Simulation summary

At the rev-vdW-DF2 with spin-orbit coupling level, a 4-layer stack of WSi2N4 in AbBcBbA BcCaCcB CaAbAaC BcCaCcB stacking (sites lettered from the bottom, anions in capitals) (remark: not checked against measurements) shows an Ev(Γ) vs. top-surface vacuum level of -5.220 eV, a fraction of the VBM probability density in layer 1 from the bottom of 90 %, a fraction of the VBM probability density in layer 2 from the bottom of 10 %, a fraction of the VBM probability density in layer 3 from the bottom of 0.00 %, a fraction of the VBM probability density in layer 4 from the bottom of 0.00 % and a CBM energy at the K point referenced to the top-surface vacuum level of -3.459 eV.
According to r2SCAN+rVV10, bilayer WSSe with the Se–Se interface (S–W–Se/Se–W–S) and AbA BcB stacking (under a vertical pressure of 4 GPa, sites lettered from the bottom, anions in capitals) (remark: not checked against measurements) has an Ev(Γ) vs. top-surface vacuum level of -5.706 eV, a fraction of the VBM probability density in layer 1 from the bottom of 44 %, a fraction of the VBM probability density in layer 2 from the bottom of 56 %, a CBM energy at the K point referenced to the top-surface vacuum level of -4.298 eV, a layer 1 contribution to the CBM (layers counted from the bottom) of 100 % and a layer 2 contribution to the CBM (layers counted from the bottom) of 0.00 %.
At the r2SCAN+rVV10 level, a bilayer of SnSSe (S-Sn-Se from the bottom) in AbC BcA stacking (sites lettered from the bottom, anions in capitals) (remark: not checked against measurements) shows an Ev(Γ) vs. top-surface vacuum level of -6.109 eV, a fraction of the VBM probability density in layer 1 from the bottom of 100 %, a fraction of the VBM probability density in layer 2 from the bottom of 0.00 %, a conduction band minimum at M relative to the top vacuum level of -5.186 eV, a layer 1 contribution to the CBM (layers counted from the bottom) of 20 % and a layer 2 contribution to the CBM (layers counted from the bottom) of 80 %.
At the optB86b-vdW level, a monolayer of HfSe₂ atop a polar In₂Te₃ monolayer isostructural with α-In₂Se₃ (2×2 on √3×√3 cells, rotated by 30°, the polar layer strained to fit, the polar layer's dipole away from HfSe2, which lies on its sixfold side) (remark: not checked against measurements) shows a vacuum-aligned VBM (upper-side vacuum) of -5.633 eV and a CB edge position vs. top vacuum level of -5.161 eV.
According to rev-vdW-DF2, a bilayer of WSiGeN4 (N-Ge-N-W-N-Si-N from the bottom) on WSi2N4 in AbBcBbA CbBaBbC stacking (sites lettered from the bottom, anions in capitals, strained to a common lattice) (remark: not checked against measurements) has a vacuum-aligned VBM (upper-side vacuum) of -4.741 eV and a CB edge position vs. top vacuum level of -3.408 eV.
According to GGA-PBEsol, a TaOClBr monolayer adopting the NbOI₂ structure, bridging Cl and Br alternating, metals dimerized across Cl (relaxed from a polar start) (remark: not checked against measurements; it has no polar well) has a vacuum-aligned VBM (upper-side vacuum) of -5.568 eV and a CB edge position vs. top vacuum level of -4.751 eV.
At the r2SCAN+rVV10 level, monolayer H-MoTe2 on a polar monolayer of CuGaP2Se6 (√3×√3 on 1×1 cells, rotated by 30°, the polar layer strained to fit, the polar layer's dipole towards H-MoTe2, which lies on its side with the Cu) (remark: not checked against measurements; the polarity is only the starting one, as the polar layer doesn't keep both) shows a valence band top relative to E_vac on the upper side, at the folded-zone Γ point of the supercell of -5.083 eV, a fraction of the VBM probability density in layer 1 from the bottom of 0.00 %, a fraction of the VBM probability density in layer 2 from the bottom of 100 %, a conduction band minimum relative to the vacuum above (at K in the supercell's folded zone) of -4.200 eV, a layer 1 contribution to the CBM (layers counted from the bottom) of 96 % and a layer 2 contribution to the CBM (layers counted from the bottom) of 4 %.
According to GGA-PBEsol, 1L-NbOBr₂ in the NbOI₂-type phase (at -1% biaxial strain, relaxed from a polar start) (remark: not checked against measurements) has a vacuum-aligned VBM (upper-side vacuum) of -5.682 eV and a CB edge position vs. top vacuum level of -4.917 eV.
At the r2SCAN+rVV10 level, a 6-layer WS₂ film with layer sequence AbA BcB AbA BcB CaC AbA (anion sites in capitals, lettered from the bottom) (sites lettered from the bottom, anions in capitals) (remark: not checked against measurements) shows an Ev(Γ) vs. top-surface vacuum level of -5.403 eV, a fraction of the VBM probability density in layer 1 from the bottom of 1 %, a fraction of the VBM probability density in layer 2 from the bottom of 6 %, a fraction of the VBM probability density in layer 3 from the bottom of 14 %, a fraction of the VBM probability density in layer 4 from the bottom of 30 % and a fraction of the VBM probability density in layer 5 from the bottom of 36 %.
At the rev-vdW-DF2 with spin-orbit coupling level, a bilayer of WSiGeN4 (N-Ge-N-W-N-Si-N from the bottom) on MoSi2N4 in AbBcBbA CaAbAaC stacking (sites lettered from the bottom, anions in capitals, strained to a common lattice) (remark: not checked against measurements) shows an Ev(Γ) vs. top-surface vacuum level of -5.015 eV, a fraction of the VBM probability density in layer 1 from the bottom of 94 %, a fraction of the VBM probability density in layer 2 from the bottom of 6 %, a CBM energy at the K point referenced to the top-surface vacuum level of -3.487 eV, a layer 1 contribution to the CBM (layers counted from the bottom) of 100 % and a layer 2 contribution to the CBM (layers counted from the bottom) of 0.00 %.
According to DFT-LDA, parallel bilayer ZnBr₂ (CdI₂ prototype) in the laterally shifted AbC BcA stacking (sites lettered from the bottom, anions in capitals) (remark: not checked against measurements) has a vacuum-aligned VBM (upper-side vacuum) of -6.991 eV and a CB edge position vs. top vacuum level of -3.864 eV.
According to HSE06 on r2SCAN+rVV10 geometries, a parallel bilayer of H-WTe2 in AbA BcB stacking (sites lettered from the bottom, anions in capitals) (remark: not checked against measurements) has a valence-band maximum (VBM) at K vs. vacuum above the slab of -4.995 eV, a fraction of the VBM probability density in layer 1 from the bottom of 1 %, a fraction of the VBM probability density in layer 2 from the bottom of 99 %, a CBM energy at the K point referenced to the top-surface vacuum level of -3.576 eV, a layer 1 contribution to the CBM (layers counted from the bottom) of 100 % and a layer 2 contribution to the CBM (layers counted from the bottom) of 0.00 %.
At the rev-vdW-DF2 level, a HfSe₂-supported ZrSSe layer (S-Zr-Se bottom to top) in AbC BcA registry (sites lettered from the bottom, anions in capitals, strained to a common lattice) (remark: not checked against measurements) shows a vacuum-aligned VBM (upper-side vacuum) of -5.730 eV and a CB edge position vs. top vacuum level of -5.457 eV.
At the DFT-LDA level, a bilayer of GaSe-type Ga2SeTe (Se-Ga-Ga-Te from the bottom) on SnSe2 in AbC BccB stacking (sites lettered from the bottom, anions in capitals, strained to a common lattice) (remark: not checked against measurements; rough, as the gap is nearly or fully closed) shows a vacuum-aligned VBM (upper-side vacuum) of -5.007 eV and a CB edge position vs. top vacuum level of -4.994 eV.
According to DFT-LDA, a CuInP₂S₆-type monolayer of AgBiP₂Se₆ (relaxed from a polar start, dipole pointing up) (remark: not checked against measurements) has a vacuum-aligned VBM (upper-side vacuum) of -5.637 eV and a CB edge position vs. top vacuum level of -4.263 eV.
According to HSE06 on r2SCAN+rVV10 geometries, monolayer AlS isostructural with GaSe, on a monolayer of polar Ga₂S₃ isostructural with α-In₂Se₃ (1×1 on 1×1 cells, the polar layer strained to fit, the polar layer's dipole towards GaSe-type AlS, which lies on its fourfold side) (remark: not checked against measurements) has a valence band edge relative to the vacuum level above the top surface (at 0.27 of the distance from Γ to M) of -5.748 eV, a fraction of the VBM probability density in layer 1 from the bottom of 100 %, a fraction of the VBM probability density in layer 2 from the bottom of 0.00 %, a conduction band minimum at M relative to the top vacuum level of -3.942 eV, a layer 1 contribution to the CBM (layers counted from the bottom) of 4 % and a layer 2 contribution to the CBM (layers counted from the bottom) of 96 %.